formula	symmetry	functional	remark	magnetic moment [μB per atom]
zirconium titanium vanadium carbide ZrTi2VC4	Cmmm, orthorhombic	r²SCAN	-	0.00
yttrium diselenide	C2/m, monoclinic	r²SCAN	-	0.00
SrCrO4	I41/a	r²SCAN	-	0.00
TaVNi intermetallic	Amm2, orthorhombic	r²SCAN	-	0.00
platinum gallium selenide PtGa15Se40	P1, triclinic	r2SCAN+rVV10	the magnetic order is undecided	0.02
NiMnSiO4	Pnma, orthorhombic	HSE	-	0.00
Er3OS2F3	Cc	r²SCAN	4f moments left out	0.00
MoAs2O7	P21/c	r²SCAN	-	0.00
silver bismuth sulfide AgBi4S7	Cm, monoclinic	r2SCAN+rVV10	-	0.00
lithium nickel arsenide LiNi4As2	P42/mnm, tetragonal	r²SCAN	-	0.00
HfZr9In2 intermetallic	P4/mmm, tetragonal	r²SCAN	-	0.00
Ag16Ge7RuO24	P1	r²SCAN	-	0.00
cesium cerium cadmium telluride CsCeCdTe3	Cmcm, orthorhombic	r2SCAN+rVV10	-	0.00
Nb7Ga24Bi intermetallic	P4/mmm, tetragonal	r²SCAN	-	0.00
Sr2PdCu intermetallic	P21/m, monoclinic	r2SCAN+rVV10	-	0.00
barium hafnium sulfide Ba5Hf4S13	I4/mmm, tetragonal	r2SCAN+rVV10	-	0.00
CaPtZn2 intermetallic	Pnma, orthorhombic	r²SCAN	-	0.00
ThSn2 intermetallic	Cmcm, orthorhombic	r²SCAN	-	0.00
lithium scandium oxide	I41/amd, tetragonal	r2SCAN+rVV10	-	0.00
FeSb2O6	P42/mnm, tetragonal	r²SCAN	the magnetic order is undecided	0.46
Nb2Se	C2/m	r2SCAN+rVV10	-	0.00
Sr3Si4	Immm	r²SCAN	-	0.00
DyCo2Ge2	I4/mmm	r²SCAN	4f moments left out	0.00
pyrochlore lead pyrotantalate	-	r2SCAN+rVV10	-	0.00
CdGa4As4S	R3m, rhombohedral	r2SCAN+rVV10	-	0.00
ZrNbSn intermetallic	I4/mmm, tetragonal	r²SCAN	-	0.00
cobalt aluminum ruthenium oxide CoAl7Ru8O32	P-1, triclinic	r²SCAN	-	0.00
Er2MgSe4	Pnma	r2SCAN+rVV10	4f moments left out	0.00
Sn23Ge8RuTe32	Cm, monoclinic	r2SCAN+rVV10	-	0.00
Sm2Ru3Ge5	P4/mnc	r²SCAN	4f moments left out	0.00
Pt15IrSe16	Fmmm	r²SCAN	-	0.00
HfAuAl	P-6m2	r²SCAN	-	0.00